First-principles data

r2SCAN predicts that the negative Frank partial dislocation in InP (indium phosphide) (F-43m, #216) (Burgers vector 1/3⟨111⟩, line along ⟨110⟩, fault plane (111), lowest core structure found, dipole array with cores 18 Å apart) (remark: not checked against measurements) has a shortest In-P bond (at the P core) of 2.50 Å, a longest In-P bond (at the P core) of 3.06 Å, a shortest P-P bond (at the P core) of 2.23 Å and a longest P-P bond (at the P core) of 2.26 Å.